* hydroxylated (0001) slab of wurtzite ZnO (bridging OH: 5.6 nm⁻²), Br atom (in Br3Sn; bonded to Sn) of the adsorbed product of the step O-H* + SnBr4 → O-SnBr3* + HBr, areal coverage of 0.92 per square nanometer: r2SCAN ΔSCF on r2SCAN+rVV10 geometries (remark: not checked against measurements; the slab has an unscreened polarization field; the product may have lower forms) Br 3d5/2 BE shift, initial-state part (reference: Br bonded to Sn in gas-phase SnBr$_{4}$) -2.31 eV